DFT results

Compound & Space group & System & Functional & Remark & Result \\
\hline
Mn$_3$WO$_6$ & R3 & neutral vacancy on the Mn sublattice (V$_{Mn}$) (site 1 of 3), 40 atoms per supercell & evGW@r2SCAN & - & computed largest spacing between adjacent energy levels near the Fermi level 3.669 eV; computed gap between the highest occupied and lowest unoccupied levels 3.669 eV \\
NiAu$_2$ (110) & I4/mmm & 8.0 Å thick layer & r2SCAN & doubtful & average DOS within approximately ±0.2 eV of the Fermi level 1.197 states/eV per atom \\
ordered Hg$_{0.5}$Zn$_{0.5}$O (110) & I$\bar{4}$2d & 5.3 Å thick layer & r2SCAN & - & surface energy γ 0.55 J m-2 \\
CoPdNi$_2$ & Cm & neutral Co-on-Pd antisite (Co$_{Pd}$), 36 atoms per supercell & r2SCAN+rVV10 & doubtful & net spin magnetization integrated over the cell 36.23 μ_B \\
SrPtAu$_{11}$ & P$\bar{1}$ & neutral vacancy on the Au sublattice (V$_{Au}$) (site 7 of 7), 26 atoms per supercell & vdW-DF-cx & - & average DOS within approximately ±0.4 eV of the Fermi level 0.280 states/eV per atom \\
Rb$_2$AsH & Cmcm & substitutional Sr on the Rb site (Sr$_{Rb}$), 1-in-16 replacement & PBEsol & doubtful: the moment doesn't fit the electron count, so bands are partly filled on this k-mesh & net spin magnetization integrated over the cell 0.750 μ_B; maximum atom-resolved spin moment 0.016 μ_B \\
Ag$_5$Ge$_2$O$_6$ & P$\bar{3}$1m & neutral Ge-on-Ag antisite (Ge$_{Ag}$) (10-fold site), 39-atom supercell, elemental reference states & r2SCAN & - & defect formation enthalpy ΔH$_f$ -0.21 eV \\
ordered Ta$_{1.5}$Nb$_{0.5}$VC$_3$ & P4mm & neutral vacancy on the C sublattice (v$_{C}$) (next to 1 Nb and 5 Ta), 48-atom supercell, elemental reference states & HSE06 & doubtful: it includes the strain energy of another functional's geometry & defect formation enthalpy ΔH$_f$ 0.47 eV \\
Ta$_2$Si & I4/mcm & substitutional Be on the Si site (Be$_{Si}$), 1-in-8 replacement & PBEsol & - & average DOS within approximately ±0.4 eV of the Fermi level 0.566 states/eV per atom \\
Sc$_6$Se$_5$ (110) & C2/m & 10.8 Å thick layer & MVS & - & average DOS within approximately ±0.2 eV of the Fermi level 0.656 states/eV per atom \\
Ti$_9$InGa$_2$N$_3$ & P$\bar{3}$m1 & - & PBEsol & - & calculated density 5.861 g/cm^3; ⟨d$_{NN}$⟩ 2.212 angstrom; a 5.802 angstrom; lattice parameter c 7.065 angstrom; avg. distance from In to its 12 NNs 2.916 angstrom; avg. distance from Ga to its 12 NNs 2.886 angstrom \\
ordered In$_{0.5}$Al$_{0.5}$P$_{0.25}$Sb$_{0.75}$ & Cmm2 & - & rSCAN & - & atomic volume 29.5 Å3/atom \\